Simulation summary

crystal, system, theory, remark, Al 2p3/2 relative binding energy (substrate line set to zero) [eV]
clean surface of Al2O3 in the amorphous phase, "surface Al atom (bonded to 3 O, and to C of the adsorbate; level with the adsorbate-free surface's top heavy atom) beside reacted SiMe3(NMe2) (split into C4H12NSi (on Al and O) and CH3 (on Al)), areal coverage of 0.90 per square nanometer", HSE06 ΔSCF on r2SCAN+rVV10 geometries, "its lab check passed, but had no case like this; one small patch, and a learned potential made the glass; other products may be lower", -1.05
AlN(0001) with 3/4 ML of F (1 ML = one per top-layer Al atom), "surface Al atom (bonded to H and 3 N; 1.9 Å below the adsorbate-free surface's top heavy atom) beside intact adsorbed SiH4, areal coverage of 1.00 per square nanometer", PBEsol ΔSCF on r2SCAN+rVV10 geometries, "its lab check passed, but had no case like this; the slab has an unscreened polarization field; the slab's own field lowers the top's lines by roughly 0.55 eV against the substrate's; a bond of the surface opens", 0.24